Calculated properties

- HfTeHI (space group R3m), sheet, 2 layers: rVV10 (remark: doubtful) VBM depth below vacuum 3.5 eV
- iridium(III) sulfide (Ir2S3) (space group Pbcn), (010) face, film thickness 12.0 Å: HSE06 VBM depth below vacuum 5.9 eV
- BInP2(11-20) surface (space group P3m1), film thickness 7.2 Å: PBEsol VBM depth below vacuum 5.0 eV
- AsClTe, neutral V_Cl in a sheet, simulation box of 36 atoms: WC (remark: doubtful) VBM depth below vacuum 5.3 eV
- CdMg2Se4Zn(100) surface (space group I-42m), film thickness 8.9 Å: HISS VBM depth below vacuum 6.8 eV
- ordered CdSe0.5Te0.5(010) surface (space group Cm), film thickness 11.1 Å: HSE06 VBM depth below vacuum 5.9 eV
- AgSSeY(10-11) surface (space group R-3m), film thickness 11.2 Å: r2SCAN VBM depth below vacuum 5.4 eV
- Sb2S3 (space group P-1), sheet, 1 layer: SCAN VBM depth below vacuum 5.8 eV
- calcium molybdate (CaMoO4) (space group I41/amd), (110) face, film thickness 10.4 Å: MS1 VBM depth below vacuum 7.8 eV
- SSeW, ultrathin sheet: r2SCAN+SOC VBM depth below vacuum 5.3 eV
- AgF2Na(100) surface (space group R-3m), film thickness 13.6 Å: HSE06 VBM depth below vacuum 6.8 eV
- MnSn2O2Cl2, sheet: r2SCAN+rVV10 VBM depth below vacuum 5.4 eV